* SnO2 [Pbca], (010)-oriented surface, 9.7 Å film: HSE03 calculated smallest direct gap 3.078 eV [measured: bulk SnO2 (rutile, P42/mnm): band gap 3.7 eV]
* Ti4PtNi3Si4 [Pm]: LDA mean density of states in a window of roughly ±0.4 eV centred on EF 0.534 states/eV per atom
* LaYGeI2 [R3m], two-dimensional (2D) nanosheet, 1 layer: LDA (remark: doubtful) electron affinity 4.81 eV
* La2Ni2In [P4/mbm], (100)-oriented surface, 11.3 Å film: PBEsol specific surface energy 1.22 J m⁻²
* W2MoS6, two-dimensional (2D) nanosheet: HSE06@PBE valence band maximum below the vacuum level 5.93 eV
* CdAlInTe4 [I-4]: PBE frequency of the highest optical mode at Γ in the computed cell 306.8 cm⁻¹, ΔH_mix relative to CdIn2Te4 (I-4) and CdAl2Te4 (I-4) -1.796 meV atom⁻¹, mh* (harmonic average over directions) 0.270 m₀, arithmetic mean of the Voigt and Reuss shear moduli 14.11 GPa, Young's modulus (Voigt–Reuss–Hill average) 35.10 GPa, elastic stiffness coefficient c11 34.44 GPa
* SnSi2Ge3 [Pmn2_1], (100)-oriented surface, 6.2 Å film, hydrogen-capped: HSE06@PBE calculated smallest direct gap 2.159 eV
* ordered Hf0.5Zr0.5O2 [I4_1/a], neutral missing O atom (V(O)), 24-atom cell, from the pure elements: PBE (remark: doubtful: it includes the strain energy of another functional's geometry) energy of formation 5.93 eV
* eta-AuSn4 [Ccce], (001)-oriented surface, 13.0 Å film: PBEsol work function Φ 4.25 eV
* Ti3VO8 [Cmmm]: LDA (remark: doubtful) mean density of states in a window of roughly ±0.4 eV centred on EF 0.292 states/eV per atom
* face-centered cubic Cu, (001)-oriented surface, 7.2 Å film: PBE+D3(BJ) work function Φ 4.65 eV [measured: work function 4.59 eV (fcc, single crystal, (001) face)]
* LiTaO3 [Cmcm], neutral missing Li atom (V(Li)), 30-atom cell: r2SCAN+rVV10 total magnetic moment per cell 1 μ_B, largest on-site spin moment 0.187 μ_B
* TiWRu2 [P4/mmm], (110)-oriented surface, 8.4 Å film: PBEsol mean nearest-neighbor separation 2.582 Å, vertical distance between the film's topmost and bottommost nuclei 6.673 Å, shortest nearest-neighbor distance 2.542 Å
* open-framework Si (Si24), neutral Si self-interstitial (Si(i)), 36-atom cell, from the pure elements: SCC-DFTB (tight binding) energy of formation 3.24 eV
* hcp Pd [P63/mmc], (10-10) surface, 14.1 Å film: r²SCAN mean density of states in a window of roughly ±0.4 eV centred on EF 1.486 states/eV per atom
* NaLiNb2O6 [R3], neutral Na-on-Li antisite, 40-atom cell: vdW-DF-cx calculated maximum bandgap in the neighbourhood of the Fermi energy 3.989 eV, calculated occupied-unoccupied gap 3.989 eV
* w-BN [P6_3mc], (11-20)-oriented surface, 3.8 Å film: non-SCC DFTB+LJ (tight binding) specific surface energy 1.68 J m⁻²
* AuPdSn2 [P-3m1], (11-20)-oriented surface, 8.5 Å film: PW91 mean density of states in a window of roughly ±0.2 eV centred on EF 0.535 states/eV per atom
* Ba4SnPb3S8 [P1]: LDA effective mass of electrons 0.26 m₀
* Li3AlGa2O6 [C2/m]: MACE-MPA-0 (machine-learned potential) incompressibility 138 GPa
* AgInSe2 [P4/nmm], (100) surface, 5.9 Å film: PBEsol mean nearest-neighbor separation 2.666 Å, vertical distance between the film's topmost and bottommost nuclei 4.077 Å, shortest nearest-neighbor distance 2.570 Å
* CuAlHfTiO6 [R3]: PBE incompressibility 170 GPa
* δ-MoN [P63mc]: PBEsol mean density of states in a window of roughly ±0.4 eV centred on EF 0.407 states/eV per atom
* vacancy-ordered double perovskite Cs2WCl6 [Fm-3m]: PBEsol (remark: doubtful: the average over energy may be far from the value at the Fermi level itself, and can even change the other way) mean density of states in a window of roughly ±0.2 eV centred on EF 1.451 states/eV per atom